DFT results

We ran r²SCAN on the (100) Gd4Al4O11 surface [Pm] (top layer 2 O, then O, Gd2Al2, O, 2 O, 2 O and O, from the bulk band edges) and found that its EA is 2.21 eV. We ran HSE on a P atom occupying a Si lattice site (P_Si) in orthorhombic zinc silicon nitride [Pna21] and found that its E(+1/0) - E_VBM is 4.78 eV and its E_CBM - E(+1/0) is 0.05 eV.